DFT results

AgAu3Hg4I4Te4 (Pm)
functional: GGA-PBEsol
mean distance from Ag to its 5 nearest neighbours: 2.840 Å
mean distance from Au to its 5 nearest neighbours: 2.856 Å